{"compound": "gas-phase protonolysis Ta(N(CH3)2)5 + N2H4 → Ta(N(CH3)2)4(NH2NH) + HN(CH3)2", "method": "r2SCAN-D4//ωB97X-D3(BJ)", "remark": "the same calculation in ωB97M-V missed its lab check on activation energies", "activation enthalpy ΔH‡ at 298 K for the singlet pathway from isolated reactants [kJ mol⁻¹]": 10.9}
{"compound": "hydroxyl-terminated hexagonal La2O3(0001) with a surface OH density of 10.0 nm⁻²", "system": "band of the O-H stretch of OH bonded to Hf and La (one mode per cell) at the reacting site after the step O-HfCl3* + H2O → O-HfCl2(OH)* + HCl (earlier: HfCl4 binds at O-H and loses Cl as HCl), 1.2 nm² cell", "method": "r2SCAN+rVV10", "remark": "such values missed their lab check in r2SCAN+rVV10; one of several forms of this termination; the product may have lower forms", "ω_harm [cm^-1]": 3818, "anharmonic vibrational frequency in the Morse approximation [cm^-1]": 3632, "harmonic frequency with H replaced by D [cm^-1]": 2779}
{"compound": "α-cristobalite SiO2(101) surface with 4.9 single silanol groups/nm²", "system": "reaction Al-O-H* + GaMe3 → Al-O-GaMe2* + CH4 (next cycle's ligand exchange; following O-H* + AlMe3 → O-AlMe2* + CH4 and then O-AlMe2* + H2O → O-AlMe(OH)* + CH4 and then O-AlMe(OH)* + H2O → O-Al(OH)2* + CH4; the grafted Al is bonded to one O and one OH of the surface), 1.63 nm² cell", "method": "r2SCAN+rVV10", "remark": "the reference surface relaxed to a lower form; the starting fragment isn't quite the equation's", "zero-point energy correction to the activation barrier from the adsorbed state [eV]": -0.12, "zero-point energy correction to the transition-state energy relative to the separated reactants [eV]": -0.05, "ZPE(adsorbed pre-reaction complex) − ZPE(separated reactants) [eV]": 0.07, "ΔE_ZPE of reaction, separated products minus separated reactants [eV]": 0.01}
{"compound": "wurtzite-structure AlN containing 16.7 at.% zinc and 16.7 at.% hafnium relative to total cations", "system": "(0001) film at -1% biaxial strain, one quasi-random Al32Zn8Hf8N48 cell, uniform polarization reversal through the layered hexagonal structure", "method": "r2SCAN+rVV10", "remark": "this method missed its lab check; real films switch at far lower fields", "intrinsic switching field from the maximum slope of the energy path, forward [MV/cm]": 32.1, "intrinsic switching field from the maximum slope of the energy path, backward [MV/cm]": 32.1}
{"compound": "o-HfO2", "space_group": "Pca21, no. 29", "system": "La on the Hf site complexed with N on the O site, charge +1, at a 3-fold site of O, C1 symmetry, local vibrational mode: the only one, mainly a stretch of O-N", "method": "PBEsol at r2SCAN's lattice", "remark": "its lab check passed, but had no case like this", "harmonic vibrational wavenumber [cm^-1]": 1011}
{"compound": "Si0.5Ge0.5(100)-(2×1), with one Cl on each dimer atom", "system": "surface Cl atom (bonded to Ga of the adsorbate; 0.6 Å below the adsorbate-free surface's top heavy atom) beside reacted GaEt3 (split into C4H10ClGa (with Cl from the slab, on Cl) and C2H5 (on Ge)), coverage 0.82 per nm²", "method": "r2SCAN on r2SCAN+rVV10 geometries", "remark": "one random arrangement of the alloy; other products may be lower", "Cl Bader charge (ground state) [e]": -0.67, "q_Bader(Cl) with the core hole (hole charge included) [e]": 0.00}
{"compound": "tetragonal Nb-Al compound NbAl3", "space_group": "I4/mmm, no. 139", "system": "solute In atoms, rich limits set by the pure elements or spontaneous vacancies, ignoring other compounds", "method": "RPBE on r2SCAN geometries", "remark": "the same calculation in r2SCAN missed its lab check", "activation energy for Al-vacancy-mediated diffusion at equilibrium under Nb-rich conditions, referenced to the most stable site [eV]": 2.22, "equilibrium activation energy Q for diffusion via Al vacancies in the Al-rich limit, measured from its lowest-energy site [eV]": 2.78}
{"compound": "shorted capacitor of tetragonal (P42/nmc) HfO2 (100) between RuAl(110) electrodes", "system": "8 cation planes thick, clamped to the polar phase's lattice, pseudocubic indices, fourfold axis in the plane along the polar phase's long axis, CsCl-type RuAl strained to fit the film, abrupt single-domain model", "method": "LDA on r2SCAN+rVV10 geometries", "remark": "not checked against measurements; the film's middle turned polar", "energy relative to the same capacitor with the film in the polar phase [meV per formula unit]": 14}
{"compound": "H/Si(100)-(2×1) (two H per dimer, one on each atom)", "system": "one impact of a neutral 5 eV H atom, incident along the normal, aimed at a point 0.1 Å from the highest Si atom, on a line that passes 0.58 Å from H 1.4 Å above the top and 0.10 Å from Si at the top, slab at 0 K, depths below the host's highest atom, negative above it", "method": "r2SCAN molecular dynamics", "remark": "one trajectory, not a mean", "shortest projectile–atom distance in the 0.3 fs snapshot [angstrom]": 2.83, "shortest projectile–atom distance in the 2.3 fs snapshot [angstrom]": 2.21, "shortest projectile–atom distance in the 4.4 fs snapshot [angstrom]": 1.61, "shortest projectile–atom distance in the 6.4 fs snapshot [angstrom]": 1.03, "shortest projectile–atom distance in the 8.7 fs snapshot [angstrom]": 0.65, "shortest projectile–atom distance in the 11.5 fs snapshot [angstrom]": 1.14}
{"compound": "hexagonal tungsten carbide (WC)", "space_group": "P-6m2, no. 187", "system": "WC-type structure, under a constant hydrostatic pressure of 4 GPa, in shear on (0001) along [1-100], other stresses relaxed, stress and strain counted from the hydrostatic state", "method": "r²SCAN", "ε_⊥ (normal to the slip plane) at shear strain γ = 15.7% [%]": 0.8, "ε_⊥ (normal to the slip plane) at shear strain γ = 17.5% [%]": 1.0, "ε_⊥ (normal to the slip plane) at shear strain γ = 21% [%]": 1.2}
{"compound": "the reaction H2O2* → OOH* + H* on Ir(111) precovered with 2.9 CH2CHCH2 per nm²", "system": "1.03 nm² cell", "method": "RPBE//rev-vdW-DF2", "activation energy (E_a) relative to the adsorbed reactant state [eV]": 0.98}
{"compound": "(0001) face of beta-Si3N4 carrying 6.0 NH2 sites and 6.0 NH sites per nm²", "system": "band of the scissor of NH2 bonded to Hf and Si (3 modes per cell) at the reacting site after the step N-H* + HfBr4 → N-HfBr3* + HBr, 1.5 nm² cell", "method": "rev-vdW-DF2", "remark": "not checked against measurements; the product may have lower forms", "IR intensity per cell with the field normal to the surface [km/mol]": 29}
{"compound": "polar Pca2₁ HfO2 with cation-site fractions of 6.25% Sr and 12.5% Ta", "system": "stress-free, one quasi-random Hf26Ta4Sr2O64 cell", "method": "r²SCAN", "mean static k value at fixed strain": 25.2, "static relative permittivity ε_r along the long axis a at constant strain": 20.8, "static dielectric constant along b at fixed strain": 29.0, "ε_33^S (static, polar axis c)": 25.6}
{"compound": "amorphous GeS2", "system": "reaction S-S + CH3OH → S-OCH3 + H-S of one molecule with one S-S bond, at one 2.05 Å bond picked as typical, with the attacked S bonded to 1 S and 1 Ge, and the leaving S to 1 S and 1 Ge at an angle of 93° to the bond", "method": "rev-vdW-DF2 on r2SCAN+rVV10 geometries", "remark": "the same calculation in r2SCAN+rVV10 missed its lab check on reaction energies; a learned potential made the glass", "Δ_rE relative to the infinitely separated molecule and glass, negative if exoergic [eV]": 0.75}
{"compound": "amorphous InGaZnO4 with 6.9 OH per nm²", "system": "reaction OH* + H2O2 → OOH* + H2O (surface group's replacement), 1.16 nm² cell", "method": "transition-state theory on r2SCAN+rVV10", "remark": "not checked against measurements; a higher saddle may lie on the way; one patch of a glass that a learned potential made; the products lie above the transition state", "lg(r/s⁻¹) per vacant site for reaction from the gas phase at 400 °C and 1 Torr": 4.5, "base-10 log of the elementary-step rate constant, in s⁻¹, from the adsorbed initial state at 100 °C": 3.4, "base-10 log of the elementary-step rate constant, in s⁻¹, from the adsorbed initial state at 200 °C": 5.2, "base-10 log of the elementary-step rate constant, in s⁻¹, from the adsorbed initial state at 300 °C": 6.3, "base-10 log of the elementary-step rate constant, in s⁻¹, from the adsorbed initial state at 400 °C": 7.1}
{"compound": "clean wz-ZnO(10-10) surface", "system": "reacted HF (split into F (on Zn) and H (on O)), coverage 0.75 per nm²", "method": "r2SCAN on r2SCAN+rVV10 geometries", "remark": "other products may be lower", "adsorption-induced vacuum level shift ΔE_vac (relative to the surface without adsorbate) [eV]": 0.05}
{"compound": "amorphous In-Zn-O with In:Zn = 1:3", "system": "Zn atom (bonded to 4 O; 3.74 Å from the defect) at an O vacancy with one H 3.0 Å away (charge -1; as H on metal; the missing O was bonded to 1 In and 3 Zn; the metals nearest to the vacant site are Zn at 1.4 Å, Zn at 1.5 Å, In at 2.1 Å, Zn at 2.5 Å and Zn at 3.2 Å)", "method": "LAK on r2SCAN geometries", "remark": "such values missed their lab check; a learned potential made the glass; it may ionize in a larger cell; metals trap two of the electrons, and in HSE06 such forms are almost never as stable as charge +1", "⁶⁷Zn quadrupolar coupling constant C_Q [MHz]": -19.5}
{"compound": "threefold-coordinated Ge atom bonded to two Ge and one O, close to the HfO2/Ge(001) interface", "system": "0.4 Å into the Ge from interface 2, the lower (001) face of Ge against HfO2, total charge 0, reaction: Ge-H + H′2 → Ge-H′ + HH′", "method": "r2SCAN+rVV10", "remark": "one path at one site in one model; an end point may not be fully relaxed; not checked against measurements", "E_final − [E(isolated neutral passivated site) + E(H2, gas)] [eV]": 0.44}
{"compound": "the reaction AlI3* → AlI2* + I* on Al-terminated θ-CuAl2(001) precovered with 2.2 acac per nm²", "system": "1.83 nm² cell, acac: acetylacetonate", "method": "rev-vdW-DF2", "remark": "this method missed its lab check on clean surfaces' barriers; the layer rearranges into a higher form than its reference, and a lower one may exist; the layer has a lower arrangement that the search missed; the surface itself rearranges", "activation energy (E_a) relative to the adsorbed reactant state [eV]": 0.17}
{"compound": "amorphous In-Zn-O with In:Zn = 1:2", "system": "Zn atom (bonded to 4 O; 3.86 Å from the defect) at an O vacancy (charge +2; the missing O was bonded to 1 In and 3 Zn; nearest metals Zn at 1.9 Å, Zn at 2.3 Å, In at 2.3 Å, Zn at 2.6 Å and Zn at 2.9 Å)", "method": "HSE06 on r2SCAN geometries", "remark": "such values missed their lab check; a learned potential made the glass", "⁶⁷Zn quadrupolar coupling constant C_Q [MHz]": 21.6}
{"compound": "aqueous Sn(OH)3-OSn(OH)3 + H2PO4⁻ reaction (Sn–O cleavage, SnO2 cluster model)", "system": "3 further explicit waters, etchant at 1 mol/L, a path on which the metal first binds the new group", "method": "ωB97M-V/SMD//B3LYP-D4", "remark": "this method missed its lab check; rough, as its top isn't a saddle; the metal has fewer neighbors than in many solids, so may react far more easily than its film; the metal may hold too few waters; ωB97M-V's barriers on metals are below measured ones; forms with a further bridge, which can be much lower, were left out", "common logarithm of the transition-state theory (TST) rate per bond per second in 1 molar etchant at 25 °C": 5.2}
{"compound": "Si3Ge (P-4m2) with Tl on 12.5% of the Ge sites (1.5×10²¹ cm⁻³)", "system": "ordered alloy, periodic array of neutral dopants, at the undoped r2SCAN lattice, no spin-orbit coupling", "method": "TASK on r2SCAN geometries", "remark": "not checked against measurements", "energy of the electron valley a fraction 0.33 from Γ toward Z, referenced to the CBM, undoped host [eV]": 0.254, "change upon doping in the energy offset from the CBM of the conduction valley at fractional position 0.33 on the path from Γ to Z [eV]": 0.051}
{"compound": "cubic Ni-Al compound NiAl", "space_group": "Pm-3m, no. 221", "system": "under a constant hydrostatic tension of 2 GPa, in shear on (110) along [001], other stresses relaxed, stress and strain counted from the hydrostatic state", "method": "r²SCAN", "remark": "past the first instability in r2SCAN", "smallest nickel–aluminum separation at maximum stress between atoms that were neighbours at zero strain [angstrom]": 2.36, "maximum Ni–Al bond length at peak stress (bonds as defined in the unstrained crystal) [angstrom]": 2.88, "smallest nickel–nickel separation at maximum stress between atoms that were neighbours at zero strain [angstrom]": 2.75, "d_max(Ni–Ni) at peak stress over the neighbour pairs of the undeformed lattice [angstrom]": 3.04, "smallest aluminum–aluminum separation at maximum stress between atoms that were neighbours at zero strain [angstrom]": 2.75, "d_max(Al–Al) at peak stress over the neighbour pairs of the undeformed lattice [angstrom]": 3.04}
{"compound": "Si dangling bond (backed by two Si and one O) with added O near the interface of HfO2/SiO2 on Si(001)", "system": "0.6 Å into the Si from interface 1, the upper (001) face of Si against SiO2", "method": "HISS", "remark": "one site in one model; the site was built around H, so may be tight; a lower structure may be missing; the passivant also bonds to other atoms; the defect moves or rebonds away from this site; not checked against measurements", "energy released on binding a free O atom, with the defect in charge state +1 both before and after [eV]": 6.80, "dissociation energy to release a free O atom with the Fermi level at the VBM of Si (positive if bound) [eV]": 6.80, "binding energy E_b with respect to a free O atom (E_F at Si mid-gap, E_b > 0 if bound) [eV]": 6.60}